First-principles data

alpha-Ge(311), 3.5 Å thick hydrogen-passivated film by DFT-PBEsol -> surface energy referenced to the bulk and molecular H2 0.485 J/m2
zinc-blende SiGe (F-43m), (110) surface, 6.0 Å film, hydrogen-capped by DFT-PBE -> surface energy referenced to the bulk and molecular H2 0.209 J/m2
SnSi2Ge3(010) (Imm2, no. 44), 18.2 Å thick hydrogen-passivated film by PET-OMat-S+D3(BJ) (machine-learned potential) -> surface energy referenced to the bulk and molecular H2 0.347 J/m2
GeSi4 (C2/m), (100) surface, 11.3 Å film, hydrogen-capped by DFT-PBE -> surface energy referenced to the bulk and molecular H2 0.263 J/m2
3C-SiC(110) (F-43m, no. 216), 7.7 Å thick hydrogen-passivated film by PBE+D3 (remark: doubtful: it includes the strain energy of another functional's geometry) -> surface energy referenced to the bulk and molecular H2 0.072 J/m2
Si3GeSn2(100) (Imm2, no. 44), 8.2 Å thick hydrogen-passivated film by MACE-MPA-0 (machine-learned potential) -> surface energy referenced to the bulk and molecular H2 0.188 J/m2
hexagonal diamond (C), (10-10)-oriented surface, 8.7 Å thick hydrogen-passivated film by vdW-DF (remark: doubtful: it includes the strain energy of another functional's geometry) -> surface energy referenced to the bulk and molecular H2 -0.436 J/m2
zinc-blende SnGe(110), 6.6 Å thick hydrogen-passivated film by DFT-PBE -> surface energy referenced to the bulk and molecular H2 0.415 J/m2
Sn2SiGe3 (P3m1), (11-20) surface, 6.3 Å film, hydrogen-capped by PET-OMat-S (machine-learned potential) -> surface energy referenced to the bulk and molecular H2 0.210 J/m2
SnSiGe2 (P3m1), (11-20) surface, 8.2 Å film, hydrogen-capped by DFT-PBE (remark: doubtful: it includes the strain energy of another functional's geometry) -> surface energy referenced to the bulk and molecular H2 0.296 J/m2
SiSn (Imm2), (010) surface, 7.4 Å film, hydrogen-capped by DFT-r2SCAN -> surface energy referenced to the bulk and molecular H2 0.225 J/m2
2H-Si(11-20), 5.7 Å thick hydrogen-passivated film by PW91 (remark: doubtful: it includes the strain energy of another functional's geometry) -> surface energy referenced to the bulk and molecular H2 0.037 J/m2
Si3Ge(010) (Cc, no. 9), 10.1 Å thick hydrogen-passivated film by DFT-PBE -> surface energy referenced to the bulk and molecular H2 0.119 J/m2
SnSi3(11-20) (P3m1, no. 156), 8.1 Å thick hydrogen-passivated film by DFT-r2SCAN (remark: doubtful: it includes the strain energy of another functional's geometry) -> surface energy referenced to the bulk and molecular H2 0.102 J/m2
Ge3Si(11-20) (R3m, no. 160), 4.0 Å thick hydrogen-passivated film by MS2 (remark: doubtful: it includes the strain energy of another functional's geometry) -> surface energy referenced to the bulk and molecular H2 0.199 J/m2
gray tin (Sn), (111)-oriented surface, 3.8 Å thick hydrogen-passivated film by r²SCAN+rVV10 (remark: doubtful: it includes the strain energy of another functional's geometry) -> surface energy referenced to the bulk and molecular H2 0.444 J/m2